crystal; space group; method; calculated band gap [eV]
HgLiCsSe2; I-4m2; G0W0 with spin-orbit coupling; 2.08
La3Mg2NbO9; P-3m1; HSE; 4.42